Q: What does r2SCAN meta-GGA give for Mn₂Zn (space group Cmcm)?
A: The average volume of manganese atoms by Bader partitioning is 13.7 Å3 and the average volume of zinc atoms by Bader partitioning is 15.4 Å3.

Task: estimate the r²SCAN+rVV10 result for W₃MoTe₂Se₂S₄ (space group P3m1).
Answer: formation energy per atom -0.59 eV per atom

Task: estimate the r²SCAN + SOC result for nepheline (KNa₃Al₄Si₄O₁₆).
Answer: valence-band spin splitting 0.00 meV and spin splitting ΔCB 0.00 meV

Task: estimate the r2SCAN meta-GGA result for Ti₈IrSi₂ (space group C2/m).
Answer: average volume of titanium atoms by Bader partitioning 12.4 Å3, average volume of iridium atoms by Bader partitioning 28.7 Å3 and average volume of silicon atoms by Bader partitioning 23.7 Å3

Q: What does r2SCAN meta-GGA give for Nb8N (space group P42/mnm)?
A: The shear modulus is 54.8 GPa, the Young's modulus E is 150 GPa, the Poisson's coefficient ν is 0.37, the D_calc is 8.36 g/cm3, the K is 195 GPa and the elastic anisotropy index Aᵁ is 0.20.

Q: What does r²SCAN+rVV10 give for Cs2KScAt6 (space group Fm-3m)?
A: The energy above the convex hull is 55 meV/atom, the D_calc is 5.37 g/cm3 and the formation energy with SOC is -1.251 eV per atom.

Q: What does r²SCAN+rVV10 give for Na2AgAcCl6 (space group R3)?
A: The silver 4d occupation number per atom is 9.9, the barycentre of the filled part of the Ag 4d band referenced to the valence band edge Ev is -1.19 eV, the actinium 6d occupation number per atom is 1.6, the actinium 5f occupation number per atom is 0.4, the barycentre of the filled part of the Ac 5f band referenced to the valence band edge Ev is -2.03 eV and the chlorine 3p occupation number per atom is 5.5.

Q: What does HSE06 hybrid DFT give for Li₃LuBr₆ (space group C2)?
A: The theoretical smallest valence-to-conduction band separation at the same k-point is 5.77 eV, the theoretical band-gap energy (incl. SOC) is 5.51 eV and the theoretical lowest direct bandgap including spin-orbit interaction is 5.72 eV.

Task: estimate the r2SCAN meta-GGA result for CeCo₅P₃ (space group Pnma).
Answer: mean Bader effective charge QB of Ce 1.49 e, mean Bader effective charge QB of Co 0.13 e and mean Bader effective charge QB of P -0.71 e

Task: estimate the r2SCAN meta-GGA result for Ta₂RuPtSn₂ (space group I4̄2d).
Answer: mean atomic volume 19.9 A^3/atom

Q: What does HSE06 hybrid DFT give for Y₂Ag₃ScS₆ (space group C2/m)?
A: The theoretical smallest valence-to-conduction band separation at the same k-point is 2.87 eV and the theoretical band-gap energy (incl. SOC) is 2.52 eV.

Task: estimate the r2SCAN meta-GGA result for Y2Ru2Sn (space group C2/c).
Answer: reflectance (λ = 450 nm) 54 %, reflectance (λ = 550 nm) 54 %, reflectance (λ = 633 nm) 57 % and reflectance (λ = 650 nm) 57 %

Q: What does r2SCAN meta-GGA give for Mg₅AgIn₄ (space group P4/mmm)?
A: The Ag-site Vzz is 2.80 ×10²¹ V/m² and the electric field gradient asymmetry η at the silver nucleus is 0.00.

Q: What does r²SCAN+rVV10 give for C₁₂H₂₀Cl₂PtS₂ (space group P2₁/c)?
A: The S-site Vzz is -16.0 ×10²¹ V/m², the electric field gradient asymmetry η at the sulfur nucleus is 0.34, the absolute value of the nuclear quadrupole coupling constant of sulfur is 26.8 MHz, the highest S NQR frequency is 13.7 MHz, the Cl-site Vzz is 22.5 ×10²¹ V/m² and the electric field gradient asymmetry η at the chlorine nucleus is 0.12.

Q: What does r2SCAN meta-GGA give for La₂ScAu₃Ge₄ (space group P4̄m2)?
A: The density of states at the Fermi level is 0.23 per eV per atom.

Task: estimate the r²SCAN+rVV10 result for Sr2MnAu3Sb4 (space group P-4m2).
Answer: theoretical band-gap energy (incl. SOC) 0.00 eV